{"formula": "Cd5(BO3)3F", "sg": "Cm, #8", "xc": "r2SCAN meta-GGA", "shear modulus G [GPa]": 30.7, "tensile modulus [GPa]": 84.4, "Poisson coefficient": 0.37, "volumetric mass density [g/cm³]": 5.82, "bulk modulus under hydrostatic loading [GPa]": 110, "universal elastic anisotropy (AU)": 0.55}
{"formula": "CaCr6S8", "sg": "R-3", "xc": "r2SCAN meta-GGA", "shear modulus G [GPa]": 31.0, "tensile modulus [GPa]": 78.7, "Poisson coefficient": 0.27, "volumetric mass density [g/cm³]": 3.68, "bulk modulus under hydrostatic loading [GPa]": 54.5, "universal elastic anisotropy (AU)": 1.1}
{"formula": "RuO2", "sg": "Pa-3", "xc": "r2SCAN meta-GGA", "shear modulus G [GPa]": 159, "tensile modulus [GPa]": 398, "Poisson coefficient": 0.25, "volumetric mass density [g/cm³]": 7.76, "bulk modulus under hydrostatic loading [GPa]": 267, "universal elastic anisotropy (AU)": 0.07, "expt.": "bulk modulus 399 GPa (cubic Pa-3); RuO2 (tetragonal, P42/mnm): density 7.05 g/cm³ (298 K)"}
{"formula": "Rh2PdIn3", "sg": "P4/mmm", "xc": "r2SCAN meta-GGA", "shear modulus G [GPa]": 47.7, "tensile modulus [GPa]": 130, "Poisson coefficient": 0.36, "volumetric mass density [g/cm³]": 10.8, "bulk modulus under hydrostatic loading [GPa]": 157, "universal elastic anisotropy (AU)": 1.9}
{"formula": "Pt6AgSb", "sg": "Fm-3m, #225", "xc": "r2SCAN meta-GGA", "shear modulus G [GPa]": 53.0, "tensile modulus [GPa]": 147, "Poisson coefficient": 0.39, "volumetric mass density [g/cm³]": 18.1, "bulk modulus under hydrostatic loading [GPa]": 219, "universal elastic anisotropy (AU)": 0.31}
{"formula": "La2Pd4CuGe3", "sg": "P-4m2", "xc": "r2SCAN meta-GGA", "shear modulus G [GPa]": 28.1, "tensile modulus [GPa]": 78.2, "Poisson coefficient": 0.39, "volumetric mass density [g/cm³]": 8.53, "bulk modulus under hydrostatic loading [GPa]": 117, "universal elastic anisotropy (AU)": 1.8}
{"formula": "Sc2NbC2", "sg": "R-3m, #166", "xc": "r2SCAN meta-GGA", "shear modulus G [GPa]": 46.4, "tensile modulus [GPa]": 124, "Poisson coefficient": 0.34, "volumetric mass density [g/cm³]": 4.66, "bulk modulus under hydrostatic loading [GPa]": 126, "universal elastic anisotropy (AU)": 21}
{"formula": "La3Y5O12", "sg": "P1, #1", "xc": "r2SCAN meta-GGA", "shear modulus G [GPa]": 53.4, "tensile modulus [GPa]": 141, "Poisson coefficient": 0.32, "volumetric mass density [g/cm³]": 5.40, "bulk modulus under hydrostatic loading [GPa]": 134, "universal elastic anisotropy (AU)": 0.11}
{"formula": "SrAl12", "sg": "I4/mmm, #139", "xc": "r2SCAN meta-GGA", "shear modulus G [GPa]": 32.2, "tensile modulus [GPa]": 84.4, "Poisson coefficient": 0.31, "volumetric mass density [g/cm³]": 2.90, "bulk modulus under hydrostatic loading [GPa]": 73.9, "universal elastic anisotropy (AU)": 0.30}
{"formula": "Ti2AuSn", "sg": "P4/mmm", "xc": "r2SCAN meta-GGA", "shear modulus G [GPa]": 65.0, "tensile modulus [GPa]": 167, "Poisson coefficient": 0.28, "volumetric mass density [g/cm³]": 9.48, "bulk modulus under hydrostatic loading [GPa]": 128, "universal elastic anisotropy (AU)": 0.56}
{"formula": "Ba4CaTa3O12", "sg": "Im-3m, #229", "xc": "r2SCAN meta-GGA", "shear modulus G [GPa]": 87.5, "tensile modulus [GPa]": 221, "Poisson coefficient": 0.26, "volumetric mass density [g/cm³]": 7.64, "bulk modulus under hydrostatic loading [GPa]": 155, "universal elastic anisotropy (AU)": 0.12}
{"formula": "Cs2RbPaSe4", "sg": "P2/m, #10", "xc": "r²SCAN+rVV10", "shear modulus G [GPa]": 14.2, "tensile modulus [GPa]": 36.2, "Poisson coefficient": 0.27, "volumetric mass density [g/cm³]": 5.05, "bulk modulus under hydrostatic loading [GPa]": 26.1, "universal elastic anisotropy (AU)": 0.74}